Computed values

Compound, Case, Theory, Remark, Result
amorphous oxide of Ga and Zn in the atomic ratio 2:1, H on metal at an O vacancy holding two H (charge 0), r2SCAN, "such values missed their lab check, which had only other elements; a learned potential made the glass", site-averaged ²H quadrupolar coupling magnitude abs(C_Q) over 7 sites bonded to 1 Ga and 1 Zn 0.071 MHz
amorphous In-Zn oxide (In:Zn = 1:1), hydroxyl's H at interstitial H (charge -1; with two electrons trapped on metals), LAK on r2SCAN geometries, "such values missed their lab check, which had only other elements; a learned potential made the glass; most sites may ionize in a larger cell; some sites aren't minima in HSE06; most sites include a lasting rearrangement of the glass; most sites are probably less stable than at charge +1", "average of abs(C_Q) for hydrogen-2 over the 7 sites where the O it is bound to is bonded to 3 In 0.243 MHz; ²H quadrupole coupling e²qQ/h (C_Q), average magnitude over the 3 sites with the H-bearing O bonded to 1 In and 2 Zn 0.248 MHz; average of abs(C_Q) for hydrogen-2 over the 4 sites where the O it is bound to is bonded to 3 Zn 0.232 MHz"